Calculations on KSr2PuBr8 in P2/m with r2SCAN+U yield a K-site Vzz of -1.11 ×10²¹ V/m², a potassium electric field gradient (EFG) asymmetry parameter of 1, a size of the K NMR quadrupolar coupling CQ of 1.62 MHz, a frequency of the uppermost K NQR line of 0.935 MHz, a Sr-site Vzz of -2.17 ×10²¹ V/m² and a strontium electric field gradient (EFG) asymmetry parameter of 0.58.
Calculations on RbKNaAs in P-3m1 with r2SCAN+rVV10 yield a Rb-site Vzz of -1.39 ×10²¹ V/m², a rubidium electric field gradient (EFG) asymmetry parameter of 0.00, a size of the Rb NMR quadrupolar coupling CQ of 4.48 MHz, a frequency of the uppermost Rb NQR line of 2.24 MHz, a K-site Vzz of -0.83 ×10²¹ V/m² and a potassium electric field gradient (EFG) asymmetry parameter of 0.00.